DFT results

compound  symmetry  case  method  remark  result
PhSH adsorbed on Mo(110), with half a layer of O in threefold hollows (2×1)  -  coverage 0.89 per nm², intact  r²SCAN+rVV10  not checked against measurements  adsorption energy (negative if bound) -1.39 eV
Al₀.₇₅Sc₀.₂₅N in the flat-layer P6_3/mmc-type hexagonal structure (planarity imposed), 8.33% of cation sites occupied by Ga  -  clamped to the wurtzite phase's (0001) plane at 0% biaxial strain, one quasi-random Al32Sc12Ga4N48 cell  LDA  the same calculation in HSE06 missed its lab check  calculated band gap (counting any defect levels) 1.64 eV
gaseous RuO2I  -  name: iododioxoruthenium  binary-encounter-Bethe (BEB) theory on Hartree-Fock orbitals with an ωB97M-V threshold  not checked against measurements; Hartree-Fock's electronic state may differ from DFT's  electron-impact ionization rate coefficient (Maxwellian electrons, kT = 2 eV) 3.6e-16 m³/s; electron-impact ionization rate coefficient (Maxwellian electrons, kT = 3 eV) 2.8e-15 m³/s; electron-impact ionization rate coefficient (Maxwellian electrons, kT = 5 eV) 1.7e-14 m³/s; electron-impact ionization rate coefficient (Maxwellian electrons, kT = 10 eV) 8.1e-14 m³/s
bixbyite indium(III) oxide  -  point defect W_In, C2-symmetric In site, charge +3  r2SCAN  -  on-site force constant of W (softest direction) 35.0 eV/Å²; on-site force constant of W (intermediate direction) 39.8 eV/Å²; on-site force constant of W (stiffest direction) 46.2 eV/Å²
amorphous Ga₂O₃ (a-Ga₂O₃)  -  O atom (of a hydroxyl; neighbours Ga at 1.96 Å (which has 4 O), Ga at 2.15 Å (6 O), Ga at 2.25 Å (5 O); H at 0.979 Å; 0.98 Å from the defect) at interstitial H (charge +1; as a hydroxyl; nearest metals Ga at 2.5 Å, Ga at 2.7 Å, Ga at 2.8 Å, Ga at 2.8 Å and Ga at 2.8 Å), 1 eV broadening, energy scale calibrated to ZnO's measured peak  r²SCAN with a full core hole  not checked against measurements; a learned potential made the glass  peak cross-section of the O K-edge absorption (1st of 3 peaks) 1.75 Mb; peak cross-section of the O K-edge absorption (2nd of 3 peaks) 0.92 Mb; peak cross-section of the O K-edge absorption (3rd of 3 peaks) 0.41 Mb
silicon  -  V_Si-B_Si complex, in its lowest form at each charge  r2SCAN  the spin is unsure  lowest principal value of the elastic dipole (positive if it expands the crystal) (charge -1, Fermi level at the valence band top) -14.7 eV; middle principal value of the elastic dipole (positive if it expands the crystal) (charge -1, Fermi level at the valence band top) -14.7 eV; highest principal value of the elastic dipole (positive if it expands the crystal) (charge -1, Fermi level at the valence band top) -8.4 eV
a-InGaZnO (In:Ga:Zn = 1:3:2)  -  In atom (bonded to 5 O; 4.00 Å from the defect) at an O vacancy (charge +2; the missing O was bonded to 3 Ga; nearest metals Ga at 1.9 Å, Ga at 1.9 Å, Ga at 2.4 Å, Zn at 2.7 Å and Zn at 3.1 Å)  LAK on r²SCAN geometries  such values missed their lab check, which had only other elements; a learned potential made the glass; the sign means little, as η is near 1  quadrupole coupling C_Q of ¹¹⁵In -148 MHz
gaseous SiF2(OSiH3)⁺  -  singlet, cation of: difluoro(siloxo)silicon  ωB97X-D3(BJ)  -  zero-point energy 1.016 eV; lowest harmonic wavenumber 25 cm-1; highest harmonic wavenumber 2353 cm-1
amorphous InGaZnO₄ generated with a cooling rate of 3 K/ps  -  In atom (bonded to 6 O at 2.08 to 2.36 Å), defect-free, quenched sample 1  r2SCAN  such values missed their lab check, which had only other elements; a learned potential made the glass; the sign means little, as η is near 1  quadrupole coupling C_Q of ¹¹⁵In 238 MHz; field-gradient asymmetry η 0.94
rhodium metal  Fm-3m, no. 225  coherent twin interface on the (111) plane, under 3% compressive strain along the plane's normal, counting the work against that constant stress  PBEsol on r²SCAN geometries  not checked against measurements  fault energy 102 mJ/m²
amorphous Al₂O₃ with 7.2×10¹⁴ OH/cm²  -  Mo(CO)6 adsorbed on a full inhibitor layer of ethanethiol (bound by EtSH + OH* → C2H5S* + H2O; 4.5 per nm²), 1.11 nm² cell  transition-state theory on ωB97M-V//r²SCAN+rVV10  not checked against measurements; one patch of a glass that a learned potential made; the slab has a lower form; with estimated vibrations  Arrhenius activation energy of molecular desorption (250 °C) 0.44 eV; log10 of the rate constant of molecular desorption in s⁻¹ (150 °C) 11.1; log10 of the rate constant of molecular desorption in s⁻¹ (250 °C) 12.2; log10 of the rate constant of molecular desorption in s⁻¹ (350 °C) 12.8
SiOCH model surface of methylated a-SiO₂ (2.8 Si-CH₃/nm², 1.4 OH/nm²)  -  bis(cyclopentadienyl)ruthenium adsorbed on a full inhibitor layer of bis(dimethylamino)dimethylsilane (bound by SiMe2(NMe2)2 + H* → SiC4H12N* + C2H7N; 0.7 per nm²), 1.45 nm² cell  optB88-vdW//r²SCAN+rVV10  not checked against measurements; one patch of a glass that a learned potential made; the slab may have a lower form  molecular adsorption energy (negative if bound) -0.81 eV
the gas-phase reaction Ru(iPr-amd)2 → Ru(iPr-amd) + iPr-amd  -  iPr-amd: N,N'-diisopropylacetamidinato  a collision-limit estimate on ωB97M(2)//PBE0-D3(BJ)  not checked against measurements; a ground state's spin is unsure  log10 of an upper bound on the high-pressure rate constant in s⁻¹ (200 °C) -27.6; log10 of an upper bound on the high-pressure rate constant in s⁻¹ (300 °C) -18.9; log10 of an upper bound on the high-pressure rate constant in s⁻¹ (400 °C) -12.8
OH on the Si-terminated (111) surface of CoSi₂ precovered with 10.8 O/nm²  -  1.12 nm² cell  rev-vdW-DF2  the surface itself rearranges; the layer rearranges into a lower form than its reference; an adsorbed state may be short-lived; the layer has a lower arrangement that the search missed; may include a further rebuilding of the surface  shortest bond from adsorbate O to surface Si 1.64 Å; O-H bond length within the adsorbate 0.98 Å
gaseous AsH2I⁻  -  doublet, anion of: iodoarsine  ωB97X-D3(BJ)  -  Hirshfeld charge on the As atom -0.21 e; Hirshfeld charge on each H atom -0.06 e; Hirshfeld charge on the I atom -0.68 e; Hirshfeld spin population on the As atom 0.70; Hirshfeld spin population on each H atom 0.02; Hirshfeld spin population on the I atom 0.26
TiN (100), bare  -  reaction [C6H5S]* + Ru(EtCp)2 → EtCp* + [C6H5S]Ru(EtCp) (Ru(EtCp)2 = bis(ethylcyclopentadienyl)ruthenium) at a full inhibitor layer of benzenethiol (bound by PhSH → C6H5S* + ½ H2; 2.8 per nm²), 1.78 nm² cell, gas at 10 Pa  transition-state theory on rev-vdW-DF2//r²SCAN+rVV10  not checked against measurements; from a constrained structure, not a true saddle; the constraint may raise the top; the products lie above the transition state; with estimated vibrations  log10 of the net rate per site in s⁻¹, ignoring competing reactions (150 °C) -27.5; log10 of the net rate per site in s⁻¹, ignoring competing reactions (250 °C) -21.7; log10 of the net rate per site in s⁻¹, ignoring competing reactions (350 °C) -17.9
reaction Ru(dmbd)(CO)* → Ru(dmbd)* + CO* on Ru(10-15)  -  dmbd: 2,3-dimethylbutadiene  harmonic transition-state theory on r²SCAN+rVV10//rev-vdW-DF2  the same calculation in rev-vdW-DF2 missed its lab check on barriers  log10 of the forward rate constant in s⁻¹ (200 °C) 10.4; log10 of the forward rate constant in s⁻¹ (300 °C) 11.0; log10 of the forward rate constant in s⁻¹ (400 °C) 11.4; log10 of the backward rate constant in s⁻¹ (300 °C, per site at unit coverages) 9.4
the aqueous conversion of [WO2(H2PO4)(OH)(H2O)2] (distorted octahedral, singlet, ligand bound by 1 phosphoryl O, protonated at phosphoryl O ×2) to [WO(H2PO4)(OH)3(H2O)] (octahedral, singlet, ligand bound by 1 phosphoryl O, protonated at phosphoryl O ×2)  -  balanced by liquid water; ligand, in any protonation state: phosphate  LC-ωPBE-D3(BJ)/SMD//B3LYP-D4 with no outer waters  not checked against measurements  standard Gibbs energy change at 25 °C 6.5 kJ/mol
beta-silicon nitride  -  point defect Bi_Si, charge -1, atom: Si with 4 N at 1.62 to 1.78 Å, 2.9 Å from the defect  r2SCAN  -  Bader charge of Si (ground state) 3.07 e; change in the Bader charge of Si (from the perfect crystal) -0.01 e
gaseous InMe(NH3)⁺  -  doublet, cation of: ammine(methyl)indium  ωB97X-D3(BJ)  -  In-C distance 2.202 Å; In-N distance 2.400 Å; C-In-N angle 103 degrees
CH₃CH₂CH₂CH₂(ads) → CH₃CH₂CH₂CH(ads) + H(ads) on Si-terminated NbSi₂(10-12)  -  -  r²SCAN+rVV10//rev-vdW-DF2  not checked against measurements  reaction energy (each species adsorbed separately) 0.07 eV
gas-phase reaction HfCl3(OMe) → HfCl3 + OMe  -  -  r²SCAN-D4//PBE0-D3(BJ)  not checked against measurements  bond dissociation enthalpy at 298 K 491.0 kJ/mol
interstitial Co atom in amorphous hydrogenated silicon carbonitride, a-SiCN:H, containing 39 at.% H  -  charge -1, mean over cells' lowest sites  r2SCAN  this method missed its lab check; the glass is a bond-switching model  distance from Co to its nearest atom 1.60 Å
Si substituting for Cu at the coincidence interface of Al-terminated θ-CuAl2(001) with two sheets of graphene  -  one solute atom per 1.08 nm², matched at 3:20 surface cells, rotated by 15°, graphene strained by 3.5% and -0.4%  rev-vdW-DF2  not checked against measurements; an idealized interface, with no sites tried inside the graphene  segregation energy from a substitutional site in bulk CuAl2 (negative if bound) (most stable site) -0.06 eV
gas-phase EI fragmentation pathway GeF₃Cl + e⁻ → GeF₂Cl + F⁺ + 2e⁻  -  -  B2GP-PLYP-D3(BJ)//ωB97X-D3(BJ)  not checked against measurements  thermochemical threshold energy at 0 K 22.60 eV
CNH(ads) → CN(ads) + H(ads) on the Ir(111) surface  -  -  harmonic transition-state theory on optB88-vdW//rev-vdW-DF2  the same calculation in rev-vdW-DF2 missed its lab check on barriers  log10 of the forward rate constant in s⁻¹ (200 °C) -1.4; log10 of the forward rate constant in s⁻¹ (300 °C) 0.8; log10 of the forward rate constant in s⁻¹ (400 °C) 2.4; log10 of the backward rate constant in s⁻¹ (300 °C, per site at unit coverages) 4.8
amorphous ternary oxide containing indium and gallium in a mole ratio of 1 to 2  -  O atom (bonded to 1 In and 3 Ga; 3.05 Å from the defect) at an O vacancy holding two H (charge +2; as one H on metal and a hydroxyl; the missing O was bonded to 1 In and 2 Ga; nearest metals Ga at 1.8 Å, In at 2.1 Å, Ga at 2.2 Å, In at 3.3 Å and Ga at 3.6 Å)  HSE06 on r²SCAN geometries  such values missed their lab check; a learned potential made the glass; the structure isn't a minimum in HSE06  quadrupole coupling C_Q of ¹⁷O 2.47 MHz
reaction BC* → B* + C* on Al-terminated γ-TiAl(110)  -  -  harmonic transition-state theory on rev-vdW-DF2  this method missed its lab check on barriers  log10 of the forward rate constant in s⁻¹ (200 °C) 0.1; log10 of the forward rate constant in s⁻¹ (300 °C) 2.4; log10 of the forward rate constant in s⁻¹ (400 °C) 4.0; log10 of the backward rate constant in s⁻¹ (300 °C, per site at unit coverages) 7.2
Mg_In + H near the a-Al₂O₃/bixbyite-In₂O₃(001) interface  -  3.8 Å into the bixbyite In2O3 from interface 1  HISS  one site in one model; not checked against measurements  binding energy (positive if bound) relative to a free H atom (charge 0 before and after) 5.08 eV; binding energy (positive if bound) relative to a free H atom (Fermi level at mid-gap of bixbyite In2O3) 4.53 eV; binding energy (positive if bound) relative to a free H atom (Fermi level at the CBM of bixbyite In2O3) 2.75 eV
amorphous Ga-Zn oxide (Ga:Zn = 1:5)  -  O atom (bonded to 4 Zn; 3.38 Å from the defect) at interstitial H (charge -1; as a hydroxyl; nearest metals Zn at 2.4 Å, Zn at 2.4 Å, Zn at 2.6 Å, Zn at 2.6 Å and Zn at 2.7 Å)  HSE06 on r²SCAN geometries  such values missed their lab check; a learned potential made the glass; metals trap two of the electrons, and in HSE06 such forms are almost never as stable as charge +1; includes a lasting rearrangement of the glass  quadrupole coupling C_Q of ¹⁷O -0.89 MHz
the gas-phase dissociation HfBr2 → HfBr + Br  -  -  PBE0-D3(BJ)//ωB97X-D3(BJ)  not checked against measurements; includes a large, rough spin-orbit shift  bond dissociation energy at 0 K 4.63 eV
a free-standing (111) film of 5 cation layers cut from monoclinic (P21/c) HfO2  -  with 2 × (O replaced by NH) on each face per 49 Å² cell  r²SCAN+rVV10  not checked against measurements; sensitive to the arrangement of H; the k-mesh can miss a band edge  electron affinity (from the bulk band edge, mean of both faces) 1.78 eV